Calculated properties

| Compound | Space group | System | Method | Result |
|---|---|---|---|---|
| BiMnO(PO4) | P21/c | - | r2SCAN+U | highest phonon frequency 1108 cm-1; highest longitudinal phonon frequency at gamma 1103 cm-1; mean phonon frequency 406 cm-1; Debye temperature of the mean phonon frequency 779 K; widest phonon gap 341 cm-1; zero point energy 75.5 meV/atom |
| sulvanite-type Cu₃VSe₄ | - | - | DFT (r2SCAN) | largest longitudinal e 0.15 C/m²; largest longitudinal d 3.7 pC/N; largest shear d 6.5 pC/N; size of hydrostatic d 0.0 pC/N; largest longitudinal g 51.0 mV m/N; largest thickness coupling k2 0.5 % |
| trigonal FeSn₂(CN)₆ | P3̄, No. 147 | - | r2SCAN+rVV10 | rms displacement along one axis at 298 K (Fe) 0.097 Å; rms displacement along one axis at 298 K (Sn) 0.114 Å; rms displacement along one axis at 298 K (C) 0.113 Å; rms displacement along one axis at 298 K (N) 0.144 Å |
| BaAl2Se4 | Cccm | at 300 K | r2SCAN+rVV10 | lattice thermal conductivity within one 100 nm grain (a) 3.1 W/(m K); lattice thermal conductivity within one 100 nm grain (b) 1.4 W/(m K); lattice thermal conductivity within one 100 nm grain (c) 1.1 W/(m K) |